Relaxed structures from a DFT study of interstitial Ru at the 90° Shockley partial in Si (Fd-3m)

They can include metastable forms and reference structures, such as a clean host or a free molecule. Learned potentials proposed many of the starting structures, and made any amorphous part.

The defect in the dipole's cell (RuSi576), relaxed in r2SCAN:
577
Lattice="18.8602 -18.9094 0.0129 21.0645 18.9094 -0.0214 0 0 15.3992" pbc="T T T"
Si 19.638 -16.152 0.016
Si 21.826 -15.345 0.018
Si 15.048 -13.026 0.008
Si 21.738 -12.987 0.012
Si 17.274 -12.222 0.013
Si 23.924 -12.152 0.011
Si 10.542 -9.87 0.014
Si 17.253 -9.852 0.01
Si 23.906 -9.807 0.008
Si 19.48 -9.06 0.01
Si 19.517 -6.698 0.011
Si 26.148 -6.669 0.001
Si 8.261 -5.882 0.009
Si 15.069 -5.9 0.004
Si 21.746 -5.905 0.008
Si 28.367 -5.885 0.021
Si 34.859 -3.682 0.009
Si 15.168 -3.533 0.004
Si 21.853 -3.545 0.009
Si 28.437 -3.521 0.028
Si 3.688 -2.756 0.02
Si 17.441 -2.758 0.005
Si 24.088 -2.751 0.003
Si 17.736 -0.408 0.014
Si 1.091 0.395 0.031
Si 19.975 0.394 -0.003
Si 33.957 2.559 0.004
Si 20.25 2.744 0.007
Si 7.337 2.794 0.001
Si 13.739 2.897 0.017
Si 22.496 3.542 0.008
Si 29.237 3.47 0.037
Si 15.947 3.607 0.007
Si 16.011 5.943 0.01
Si 22.611 5.9 0.004
Si 29.334 5.851 0.035
Si 31.59 6.639 -0.003
Si 18.224 6.704 0.004
Si 24.854 6.68 0.008
Si 18.252 9.048 0.007
Si 24.891 9.046 0.003
Si 11.643 9.07 -0.009
Si 13.846 9.837 0.026
Si 20.459 9.841 -0.001
Si 27.125 9.834 0.013
Si 20.432 12.195 -0.002
Si 27.104 12.208 0
Si 16.043 12.905 0
Si 22.638 12.992 -0.004
Si 22.548 15.35 -0.006
Si 18.156 16.086 -0.005
Si 30.642 -2.673 0.134
Si 3.356 -0.397 0.081
Si 7.632 0.431 0.07
Si 13.83 12.174 0.059
Si 13.347 0.614 0.264
Si 31.286 -0.379 0.842
Si 11.134 0.619 1.255
Si 33.467 -0.638 1.727
Si 11.722 -3.424 1.805
Si 10.573 2.871 1.759
Si 16.295 -16.162 1.917
Si 18.503 -15.354 1.934
Si 18.414 -12.997 1.934
Si 25.024 -12.953 1.922
Si 13.885 -12.265 1.929
Si 20.622 -12.203 1.934
Si 13.889 -9.871 1.925
Si 20.593 -9.847 1.931
Si 27.189 -9.808 1.906
Si 16.128 -9.069 1.936
Si 29.407 -9.078 1.924
Si 9.428 -9.041 1.942
Si 22.802 -9.045 1.933
Si 29.407 -6.754 1.931
Si 16.166 -6.691 1.939
Si 22.833 -6.696 1.932
Si 9.437 -6.636 1.928
Si 18.413 -5.91 1.937
Si 25.048 -5.912 1.926
Si 11.688 -5.824 1.868
Si 25.137 -3.565 1.927
Si 4.84 -3.532 1.949
Si 18.519 -3.546 1.94
Si 33.791 -2.929 1.946
Si 20.77 -2.754 1.931
Si 14.058 -2.702 1.908
Si 27.59 -0.457 1.904
Si 21.043 -0.403 1.916
Si 23.313 0.391 1.871
Si 37.736 0.392 1.924
Si 23.601 2.742 1.925
Si 4.074 2.763 1.932
Si 16.959 2.756 1.937
Si 32.709 3.372 1.897
Si 19.185 3.542 1.934
Si 25.887 3.495 1.923
Si 6.225 3.613 1.904
Si 12.706 3.733 1.921
Si 32.712 5.783 1.904
Si 19.294 5.896 1.93
Si 25.979 5.872 1.924
Si 12.73 6.041 1.931
Si 14.944 6.744 1.934
Si 21.517 6.693 1.929
Si 8.341 6.777 1.861
Si 28.259 9.045 1.942
Si 14.951 9.073 1.945
Si 21.557 9.052 1.928
Si 17.158 9.831 1.935
Si 23.78 9.846 1.926
Si 17.133 12.168 1.939
Si 23.76 12.21 1.925
Si 19.324 12.969 1.93
Si 25.982 13.011 1.926
Si 19.24 15.315 1.93
Si 21.415 16.139 1.921
Si 21.103 18.499 1.934
Si 31.587 -5.952 2
Si 27.354 -2.801 1.959
Si 7.063 -2.704 1.956
Si 14.528 -0.373 2.01
Si 4.485 0.417 2
Si 16.745 0.401 1.962
Si 30.307 2.574 2.004
Si 28.235 6.654 1.968
Si 31.58 -3.605 2.069
Si 6.797 -0.336 2.106
Si 29.74 0.316 2.449
Si 11.234 -0.34 3.462
Si 34.313 0.329 3.72
Si 9.464 3.69 3.694
Si 15.056 -13.022 3.849
Si 26.088 -9.067 3.84
Si 12.776 -9.035 3.843
Si 12.794 -6.635 3.823
Si 24.078 -2.76 3.85
Si 10.662 -2.648 3.753
Si 24.291 -0.404 3.831
Si 36.61 -0.426 3.805
Si 26.509 0.37 3.795
Si 33.963 2.682 3.801
Si 13.678 2.785 3.827
Si 22.507 3.539 3.848
Si 36.19 3.519 3.818
Si 22.622 5.902 3.849
Si 9.447 6.015 3.763
Si 31.61 6.629 3.841
Si 24.868 6.686 3.844
Si 24.908 9.062 3.846
Si 27.147 12.26 3.848
Si 22.627 12.984 3.848
Si 22.532 15.34 3.845
Si 18.128 16.134 3.844
Si 19.636 -16.148 3.862
Si 21.823 -15.342 3.866
Si 21.729 -12.992 3.86
Si 17.28 -12.221 3.856
Si 23.922 -12.193 3.856
Si 10.548 -9.875 3.858
Si 17.259 -9.855 3.856
Si 23.888 -9.85 3.855
Si 19.484 -9.064 3.856
Si 19.521 -6.704 3.856
Si 26.094 -6.74 3.852
Si 28.31 -6.036 3.857
Si 15.055 -5.873 3.862
Si 21.746 -5.907 3.856
Si 8.325 -5.803 3.863
Si 28.333 -3.73 3.871
Si 21.851 -3.552 3.852
Si 34.843 -3.635 3.898
Si 15.129 -3.495 3.869
Si 8.315 -3.387 3.854
Si 3.665 -2.763 3.866
Si 17.422 -2.745 3.867
Si 3.346 -0.403 3.873
Si 17.72 -0.395 3.923
Si 1.117 0.406 3.853
Si 13.429 0.427 3.901
Si 19.991 0.392 3.875
Si 20.26 2.743 3.857
Si 26.988 2.701 3.869
Si 7.292 2.897 3.856
Si 15.893 3.556 3.856
Si 29.355 5.835 3.907
Si 15.986 5.909 3.859
Si 18.205 6.68 3.854
Si 11.639 6.782 3.85
Si 18.241 9.027 3.854
Si 11.636 9.104 3.857
Si 13.849 9.841 3.868
Si 20.448 9.829 3.854
Si 27.145 9.871 3.857
Si 13.835 12.172 3.894
Si 20.424 12.183 3.854
Si 16.032 12.94 3.869
Si 30.467 -2.863 4.039
Si 29.334 3.439 3.953
Si 7.706 0.607 4.122
Si 29.873 -0.644 4.619
Si 9.909 0.612 5.123
Si 27.661 -0.623 5.561
Si 10.441 2.857 5.627
Si 11.713 -3.436 5.738
Si 33.423 -0.442 5.729
Si 37.721 0.394 5.72
Si 8.353 6.752 5.714
Si 16.289 -16.159 5.776
Si 18.498 -15.36 5.787
Si 18.407 -13.001 5.786
Si 25.019 -12.942 5.795
Si 13.938 -12.214 5.778
Si 20.616 -12.211 5.787
Si 20.583 -9.855 5.785
Si 13.914 -9.837 5.767
Si 27.193 -9.825 5.761
Si 9.43 -9.051 5.785
Si 16.149 -9.052 5.779
Si 22.792 -9.063 5.78
Si 29.398 -9.061 5.795
Si 16.181 -6.685 5.777
Si 22.814 -6.718 5.783
Si 29.399 -6.739 5.805
Si 9.436 -6.649 5.784
Si 31.605 -6 5.846
Si 18.426 -5.908 5.781
Si 25.024 -5.948 5.778
Si 11.683 -5.834 5.761
Si 25.082 -3.615 5.783
Si 4.826 -3.546 5.781
Si 18.533 -3.549 5.78
Si 27.288 -2.907 5.778
Si 20.784 -2.755 5.781
Si 33.715 -2.804 5.788
Si 7.034 -2.706 5.77
Si 14.019 -2.697 5.818
Si 21.061 -0.405 5.793
Si 4.326 0.411 5.824
Si 16.585 0.407 5.846
Si 23.298 0.402 5.777
Si 4.073 2.774 5.78
Si 16.942 2.75 5.784
Si 23.592 2.751 5.777
Si 19.176 3.533 5.775
Si 25.867 3.527 5.77
Si 32.86 3.5 5.773
Si 6.23 3.633 5.799
Si 12.653 3.59 5.754
Si 12.698 5.936 5.761
Si 19.291 5.889 5.776
Si 25.968 5.894 5.775
Si 32.782 5.874 5.766
Si 14.908 6.707 5.78
Si 21.517 6.684 5.773
Si 28.223 6.67 5.802
Si 21.556 9.043 5.774
Si 14.93 9.05 5.793
Si 28.256 9.055 5.783
Si 17.147 9.806 5.778
Si 23.779 9.836 5.77
Si 17.13 12.144 5.778
Si 23.756 12.2 5.768
Si 19.313 12.98 5.773
Si 25.974 13.001 5.769
Si 19.231 15.337 5.771
Si 21.416 16.144 5.77
Si 21.122 18.508 5.751
Si 31.588 -3.681 5.903
Si 6.533 -0.371 5.883
Si 14.263 -0.334 5.947
Si 30.634 2.682 5.866
Si 31.24 0.378 6.192
Si 9.817 -0.37 7.307
Si 10.413 -2.679 7.595
Si 26.758 0.336 7.562
Si 34.524 0.365 7.616
Si 9.46 3.68 7.587
Si 9.438 6.003 7.642
Si 19.634 -16.15 7.716
Si 21.823 -15.347 7.718
Si 15.067 -13.002 7.711
Si 21.734 -12.99 7.713
Si 17.288 -12.207 7.715
Si 23.919 -12.16 7.712
Si 10.549 -9.871 7.713
Si 17.26 -9.841 7.711
Si 23.898 -9.818 7.709
Si 12.785 -9.058 7.695
Si 19.486 -9.055 7.711
Si 26.106 -9.035 7.687
Si 12.815 -6.671 7.673
Si 19.519 -6.694 7.712
Si 26.13 -6.695 7.702
Si 8.263 -5.882 7.707
Si 15.071 -5.9 7.704
Si 21.748 -5.904 7.71
Si 28.344 -5.927 7.726
Si 28.391 -3.582 7.735
Si 34.822 -3.644 7.685
Si 8.191 -3.508 7.697
Si 15.169 -3.532 7.704
Si 21.853 -3.545 7.712
Si 3.689 -2.754 7.72
Si 17.443 -2.758 7.705
Si 24.087 -2.754 7.706
Si 17.735 -0.408 7.714
Si 24.442 -0.411 7.651
Si 36.735 -0.417 7.668
Si 1.096 0.398 7.734
Si 19.974 0.393 7.697
Si 20.246 2.743 7.701
Si 27.01 2.697 7.66
Si 34.011 2.7 7.711
Si 7.336 2.794 7.7
Si 13.736 2.898 7.716
Si 29.321 3.436 7.712
Si 22.491 3.542 7.695
Si 36.221 3.541 7.701
Si 15.943 3.611 7.705
Si 29.356 5.834 7.71
Si 16.007 5.948 7.707
Si 22.611 5.899 7.7
Si 31.609 6.635 7.694
Si 11.642 6.746 7.684
Si 18.223 6.7 7.701
Si 24.853 6.682 7.698
Si 18.252 9.042 7.701
Si 24.891 9.048 7.698
Si 11.642 9.069 7.693
Si 13.848 9.829 7.727
Si 20.457 9.843 7.697
Si 27.124 9.838 7.705
Si 20.43 12.198 7.696
Si 27.105 12.212 7.697
Si 16.029 12.931 7.689
Si 22.637 12.993 7.694
Si 22.548 15.352 7.693
Si 18.116 16.128 7.691
Si 3.359 -0.395 7.783
Si 7.635 0.431 7.771
Si 13.831 12.162 7.761
Si 30.605 -2.844 7.858
Si 13.347 0.614 7.963
Si 31.155 -0.603 8.375
Si 11.134 0.619 8.955
Si 33.359 -0.621 9.381
Si 11.722 -3.425 9.505
Si 10.573 2.87 9.459
Si 16.315 -16.153 9.643
Si 18.517 -15.349 9.645
Si 18.417 -12.992 9.639
Si 25.022 -12.955 9.623
Si 13.894 -12.263 9.637
Si 20.625 -12.199 9.637
Si 13.891 -9.869 9.629
Si 20.596 -9.843 9.634
Si 27.187 -9.813 9.609
Si 16.13 -9.067 9.639
Si 29.404 -9.087 9.629
Si 9.43 -9.04 9.637
Si 22.805 -9.041 9.635
Si 29.405 -6.766 9.638
Si 16.166 -6.69 9.641
Si 22.837 -6.691 9.634
Si 9.437 -6.636 9.627
Si 18.414 -5.91 9.638
Si 25.053 -5.905 9.628
Si 11.689 -5.825 9.567
Si 25.146 -3.554 9.632
Si 4.841 -3.532 9.647
Si 18.518 -3.546 9.642
Si 33.765 -2.913 9.628
Si 20.769 -2.755 9.634
Si 14.058 -2.702 9.608
Si 21.041 -0.403 9.618
Si 27.615 -0.425 9.598
Si 23.31 0.389 9.572
Si 37.722 0.398 9.615
Si 23.591 2.741 9.607
Si 4.073 2.763 9.633
Si 16.957 2.758 9.634
Si 32.733 3.374 9.638
Si 19.184 3.541 9.63
Si 25.871 3.502 9.588
Si 6.224 3.612 9.605
Si 12.706 3.733 9.622
Si 32.717 5.793 9.621
Si 19.293 5.895 9.627
Si 25.973 5.877 9.613
Si 12.73 6.041 9.631
Si 14.944 6.743 9.637
Si 21.517 6.692 9.624
Si 28.231 6.653 9.634
Si 8.339 6.773 9.563
Si 28.26 9.046 9.626
Si 14.951 9.071 9.649
Si 21.557 9.051 9.623
Si 17.159 9.829 9.624
Si 23.78 9.845 9.622
Si 17.133 12.165 9.616
Si 23.761 12.209 9.621
Si 19.319 12.979 9.621
Si 25.983 13.011 9.623
Si 19.228 15.33 9.611
Si 21.41 16.14 9.614
Si 21.093 18.499 9.625
Si 31.597 -6.001 9.724
Si 27.365 -2.781 9.663
Si 7.064 -2.704 9.655
Si 14.528 -0.372 9.709
Si 4.489 0.418 9.7
Si 16.744 0.402 9.661
Si 30.375 2.659 9.689
Si 31.582 -3.674 9.793
Si 6.8 -0.337 9.806
Si 29.813 0.36 10.014
Si 11.233 -0.34 11.162
Si 34.274 0.303 11.399
Si 9.465 3.688 11.395
Si 26.095 -9.054 11.541
Si 12.773 -9.035 11.544
Si 12.792 -6.634 11.523
Si 10.662 -2.648 11.453
Si 24.297 -0.405 11.53
Si 36.592 -0.434 11.486
Si 1.116 0.405 11.543
Si 26.517 0.372 11.487
Si 13.68 2.784 11.527
Si 22.506 3.54 11.54
Si 29.203 3.482 11.547
Si 36.189 3.511 11.541
Si 22.621 5.902 11.545
Si 9.447 6.013 11.465
Si 24.866 6.686 11.541
Si 18.241 9.028 11.548
Si 24.907 9.061 11.543
Si 20.449 9.828 11.548
Si 27.146 9.865 11.549
Si 20.424 12.181 11.543
Si 27.147 12.256 11.544
Si 16.04 12.915 11.549
Si 22.628 12.981 11.544
Si 22.531 15.338 11.538
Si 18.133 16.129 11.537
Si 19.644 -16.147 11.569
Si 21.829 -15.34 11.57
Si 15.052 -13.028 11.561
Si 21.733 -12.988 11.562
Si 17.278 -12.224 11.562
Si 23.926 -12.187 11.557
Si 10.543 -9.87 11.558
Si 17.258 -9.857 11.559
Si 23.895 -9.842 11.556
Si 19.484 -9.064 11.559
Si 19.521 -6.704 11.558
Si 26.108 -6.722 11.553
Si 28.324 -6.008 11.559
Si 15.054 -5.873 11.563
Si 21.747 -5.906 11.557
Si 8.325 -5.804 11.561
Si 28.361 -3.692 11.574
Si 34.86 -3.666 11.551
Si 21.852 -3.551 11.555
Si 15.127 -3.495 11.57
Si 8.315 -3.388 11.553
Si 3.664 -2.765 11.562
Si 24.079 -2.757 11.552
Si 17.42 -2.744 11.567
Si 3.345 -0.404 11.567
Si 17.718 -0.394 11.623
Si 13.429 0.426 11.601
Si 19.99 0.393 11.575
Si 20.259 2.744 11.553
Si 26.908 2.712 11.551
Si 33.962 2.667 11.555
Si 7.292 2.896 11.556
Si 15.895 3.555 11.557
Si 15.988 5.908 11.559
Si 29.333 5.873 11.591
Si 31.603 6.634 11.551
Si 18.206 6.68 11.551
Si 11.639 6.779 11.553
Si 11.638 9.099 11.561
Si 13.853 9.828 11.582
Si 13.842 12.155 11.616
Si 30.498 -2.811 11.729
Si 7.707 0.607 11.823
Si 29.951 -0.528 12.258
Si 9.909 0.611 12.824
Si 27.721 -0.566 13.249
Si 10.442 2.856 13.327
Si 11.711 -3.436 13.438
Si 33.562 -0.595 13.44
Si 37.72 0.38 13.405
Si 8.355 6.756 13.414
Si 21.122 18.505 13.438
Si 16.286 -16.172 13.49
Si 18.496 -15.365 13.492
Si 18.407 -13.005 13.489
Si 25.022 -12.939 13.495
Si 13.922 -12.218 13.482
Si 20.617 -12.209 13.488
Si 20.588 -9.852 13.486
Si 13.907 -9.84 13.468
Si 27.196 -9.818 13.461
Si 16.143 -9.056 13.48
Si 22.797 -9.054 13.48
Si 29.401 -9.054 13.495
Si 9.425 -9.049 13.486
Si 16.178 -6.687 13.477
Si 22.825 -6.707 13.483
Si 29.404 -6.729 13.505
Si 9.434 -6.647 13.484
Si 18.423 -5.909 13.481
Si 25.038 -5.926 13.477
Si 11.681 -5.834 13.461
Si 25.107 -3.589 13.481
Si 4.824 -3.55 13.479
Si 18.531 -3.55 13.479
Si 27.319 -2.856 13.474
Si 33.783 -2.915 13.477
Si 20.781 -2.754 13.48
Si 7.032 -2.707 13.469
Si 14.018 -2.696 13.518
Si 21.062 -0.405 13.492
Si 4.323 0.41 13.521
Si 16.585 0.407 13.547
Si 23.301 0.402 13.477
Si 16.947 2.75 13.485
Si 4.077 2.775 13.482
Si 23.576 2.753 13.477
Si 30.437 2.991 13.452
Si 19.182 3.535 13.476
Si 25.84 3.532 13.481
Si 32.782 3.493 13.47
Si 6.233 3.635 13.5
Si 12.655 3.588 13.454
Si 12.7 5.933 13.463
Si 19.292 5.893 13.476
Si 25.959 5.897 13.478
Si 32.763 5.869 13.478
Si 14.911 6.7 13.485
Si 21.519 6.684 13.473
Si 28.213 6.674 13.511
Si 14.935 9.041 13.501
Si 21.557 9.044 13.472
Si 28.25 9.057 13.482
Si 17.15 9.802 13.476
Si 23.781 9.833 13.471
Si 17.135 12.139 13.472
Si 23.755 12.197 13.467
Si 19.321 12.966 13.467
Si 25.975 12.996 13.468
Si 19.242 15.317 13.459
Si 21.42 16.141 13.465
Si 31.601 -5.97 13.551
Si 31.598 -3.634 13.608
Si 6.531 -0.372 13.582
Si 14.263 -0.334 13.647
Si 31.447 0.26 13.883
Si 9.816 -0.371 15.008
Si 10.411 -2.68 15.295
Si 24.449 -0.409 15.348
Si 26.77 0.341 15.263
Si 34.623 0.282 15.32
Ru 31.481 2.106 15.271
Si 9.461 3.681 15.286
Si 9.439 6.004 15.341
Si 12.779 -9.058 15.395
Si 26.116 -9.016 15.385
Si 12.813 -6.671 15.373
Si 8.189 -3.508 15.397
Si 36.808 -0.472 15.371
Si 26.973 2.7 15.374
Si 36.149 3.509 15.381
Si 11.643 6.747 15.382
